DFT results

With r²SCAN, we obtain for monoclinic BaInPd (C2/m, No. 12) an elastic stiffness C11 of 46.2 GPa, an elastic stiffness C12 of 33.0 GPa, an elastic stiffness C13 of 13.7 GPa, an elastic stiffness C22 of 69.9 GPa, an elastic stiffness C23 of 21.5 GPa and an elastic stiffness C33 of 51.7 GPa.

With r2SCAN+rVV10, we obtain for monoclinic As$_{2}$La$_{4}$SSi (P2/m, No. 10) a color coordinate L* of 61, a redness (a*) of 4, a yellowness (b*) of -3 and a CIELAB chroma C* of 5.

With r2SCAN+U, we obtain for rhombohedral CoCr$_{2}$Fe$_{3}$O$_{24}$P$_{6}$ (R3, No. 146) a m*$_{DOS}$ (electrons) of 20 mₑ, a CB effective density of states at 300 K of 2.2e+21 cm⁻³, a ΔE to next CB (same spin) of 0.00 eV, a spin splitting between the conduction band edges of 1.09 eV, a hole effective mass of 7.3 mₑ and a m$_{h}$* (DOS) of 9.2 mₑ.

Calculations on Au3SnBi (P21/c) with r²SCAN yield a V/N of 23.0 A^3/atom.

With r2SCAN+rVV10, we obtain for trigonal La$_{3}$PSe$_{2}$ (P-3m1, No. 164) an Im ε$_{inter}$ at ħω = 3 eV of 4.0 and an Im ε$_{inter}$ at ħω = 5 eV of 6.2.

Calculations on orthorhombic Ni$_{3}$Sr$_{2}$ (Cmce, No. 64) with r²SCAN yield a 3d-projected electron count per Ni site in the occupied bands of 9.0 and a band center ε_3d − E$_{F}$ of occupied Ni states of -1.49 eV.

Calculations on orthorhombic AuBa$_{2}$Zn (Amm2, No. 38) with r²SCAN yield a mean Bader atomic volume of barium of 33.6 Å^3, a mean Bader atomic volume of gold of 39.5 Å^3 and a mean Bader atomic volume of zinc of 31.6 Å^3.

With r²SCAN, we obtain for orthorhombic Ce$_{2}$Sn$_{5}$ (Cmmm, No. 65) a shortest Sn–Sn distance of 3.02 Å and a minimum Ce–Sn interatomic distance of 3.27 Å.

With r²SCAN, we obtain for monoclinic GdO$_{9}$Ta$_{3}$ (C2/m, No. 12) a G of 104 GPa, an E of 266 GPa, a Poisson's ratio of 0.28, a ρ$_{calc}$ of 9.20 g cm⁻³, a bulk modulus of 198 GPa and a universal anisotropy of 0.85.

With r2SCAN+U, we obtain for tetragonal LaMnO$_{4}$Sr (I4mm, No. 107) a V/N of 13.5 A^3/atom.

Calculations on Ca2IrCuN (P4/mmm) with r²SCAN yield an ε′(633 nm) of -4.8 and an imaginary part of the relative permittivity at 633 nm of 12.

Calculations on monoclinic Ba$_{4}$LaO$_{12}$Ru$_{3}$ (Cm, No. 8) with r²SCAN yield a rate of change of the band gap with pressure of 2.3 meV/GPa, a calculated band gap volume deformation potential of -0.24 eV, a calculated V(∂E$_{g}$^dir/∂V) of -0.29 eV, a d(log moment)/d(log volume) of 0.62 and a bulk modulus of 108 GPa.

Calculations on cubic GdHgNaPb (F-43m, No. 216) with r²SCAN yield a minimum Gd–Hg interatomic distance of 3.25 Å, a minimum Na–Hg interatomic distance of 3.25 Å and a minimum Na–Pb interatomic distance of 3.25 Å.

Calculations on monoclinic Au$_{3}$C$_{3}$Mo$_{2}$Ti$_{4}$ (C2/c, No. 15) with r²SCAN yield a plasma energy ħω_p of 2.36 eV, a r.m.s. Fermi speed of 2.52 ×10⁵ m/s, a figure of merit ρ$_{0λ}$ of 24.5 ×10⁻¹⁶ Ω m², a smallest intraband plasma frequency of 1.40 eV, a largest principal plasma frequency of 2.76 eV and an electrical resistivity times electron mean free path (ρ·λ) for transport along the best axis of 18.9 ×10⁻¹⁶ Ω m².

With r2SCAN with spin–orbit coupling, we obtain for LiSc5S8 (F-43m) a VB split-off energy of 0.080 eV, a spin splitting of the valence band of 0.00 meV and an energy separation of the spin-split conduction bands of 0.00 meV.

Calculations on Y3CoZn2 (Pnma) with r²SCAN yield a highest spin moment in any atom-centred sphere of 1.55 μ_B and an altermagnetic stabilisation energy, min E$_{other}$ − min E$_{AM}$ of -9.0 meV per magnetic atom.

Calculations on monoclinic Cu$_{2}$Zn(SO$_{3}$)$_{2}$·2H$_{2}$O (P2$_{1}$/c, No. 14) with r2SCAN with spin–orbit coupling yield a spin splitting of the valence band of 0.00 meV, a coefficient α of the SOC-induced valence-band spin splitting of 0.00 eV Å, an energy separation of the spin-split conduction bands of 0.00 meV and a k-linear conduction-band spin-splitting coefficient of 0.00 eV Å.

Calculations on rhombohedral LiO$_{6}$Sr$_{3}$Tc (R-3c, No. 167) with r²SCAN yield a hole effective mass in the ab plane of 21 mₑ and a m$_{h}$* along c of 2.1 mₑ.

Calculations on graftonite Fe$_{3}$O$_{8}$P$_{2}$ (P2$_{1}$/c, No. 14) with r2SCAN+U yield a magnetization M of 0.00 μB/atom.

Calculations on monoclinic Ag$_{2}$F$_{8}$GaNi (P2/m, No. 10) with r2SCAN+U yield a m*$_{DOS}$ (electrons) of 5.2 mₑ, a CB effective density of states at 300 K of 3e+20 cm⁻³, a ΔE to next CB (same spin) of 3.44 eV, a spin splitting between the conduction band edges of 2.73 eV, a hole effective mass of 14 mₑ and a m$_{h}$* (DOS) of 15 mₑ.

With r²SCAN, we obtain for orthorhombic Si$_{6}$Y$_{4}$Zn$_{5}$ (Cmc2$_{1}$, No. 36) a worst-axis ρ$_{0λ}$ of 236 ×10⁻¹⁶ Ω m².

Calculations on cuspidine (Ca$_{4}$F$_{2}$O$_{7}$Si$_{2}$) with r²SCAN yield a m*$_{DOS}$ (electrons) of 0.54 mₑ, a CB effective density of states at 300 K of 9.8e+18 cm⁻³, an energy difference between the first and second conduction bands of 1.01 eV, a hole effective mass of 7.2 mₑ, a m$_{h}$* (DOS) of 8.9 mₑ and an effective density of states in the valence band at 300 K of 6.6e+20 cm⁻³.

With r2SCAN+rVV10, we obtain for orthorhombic ordered TlSe$_{0.5}$S$_{0.5}$ (Fmmm, No. 69) a S 3p-band center vs. VBM (occupied states) of -2.51 eV.

Calculations on triclinic Cl$_{10}$CoGd$_{6}$ (P-1, No. 2) with r2SCAN+rVV10 shifted to the HSE06 gap yield a n(589 nm) at 26° from the a axis of 1.98, a refractive index for 589 nm light polarised at an angle of 45° to the b-axis of 2.25 and a refractive index for 589 nm light polarised at an angle of 51° to the b-axis of 2.40.